First-principles data

crystal  system  method  remark  reactive adsorption energy from the gas (negative if exothermic) [eV]
GaMe3 adsorbed on GaAs(100)-(2×2), ending in As-S pairs  coverage 0.78 per nm², reacted: split into GaC2H6 (on As and S) and CH3 (on As), 1 Ga-C bond opened  ωB97M-V//r²SCAN+rVV10  not checked against measurements; other products may be lower  -2.23
GaMe3 adsorbed on α-cristobalite SiO2(101) with 4.9 Cl per nm²  coverage 0.61 per nm², reacted: split into GaC2H6Cl (with Cl from the surface, unbound) and CH3 (on Si), 1 Ga-C bond opened  rev-vdW-DF2//r²SCAN+rVV10  not checked against measurements; other products may be lower  -1.14
SiH2I2 adsorbate on a hydroxylated In2O3(111) surface (bixbyite structure) with a bridging OH coverage of 3.4 per nm²  coverage 0.56 per nm², reacted: split into SiH2 (on O) and 2 × I (on In), 2 I-Si bonds opened  RPBE-D3//r²SCAN+rVV10  not checked against measurements; other products may be lower  -2.96
O2 adsorbed on amorphous Si3N4 with 4.3 F and 4.3 NH per nm²  coverage 0.86 per nm², reacted: split into O (on N) and O (on Si), 1 O-O bond opened  rev-vdW-DF2//r²SCAN+rVV10  not checked against measurements; one small patch, and a learned potential made the glass; the surface is metastable, as it has a lower form; other products may be lower  -0.42
CF2 adsorbed on H-terminated 4H-SiC(000-1), with one H on each top C atom  coverage 1.02 per nm², reacted: CHF2 (with H from the surface, on C)  HSE06-D3//r²SCAN+rVV10  not checked against measurements; other products may be lower  -2.76
BCl3/Si(111):F, with each top-layer Si bonded to a single F  coverage 0.87 per nm², reacted: split into BFCl2 (with F from the surface, unbound) and Cl (on Si), 1 B-Cl bond opened  HSE06-D3//r²SCAN+rVV10  not checked against measurements; an idealized termination; other products may be lower  -0.80
CoCp2 adsorbed on bare β-Ga2O3(010)  coverage 0.73 per nm², reacted: split into CoC5H5 (on O) and C5H5 (on Ga), 5 Co-C bonds opened  r²SCAN+rVV10  not checked against measurements; the surface is metastable, as it has a lower form; other products may be lower  -2.35
HBr on the bare ZrN(100) surface  coverage 0.73 per nm², reacted: split into Br (on Zr) and H (on Zr), 1 Br-H bond opened  RPBE  the same calculation in r2SCAN+rVV10 missed its lab check; the program warned about an electronic state  -2.11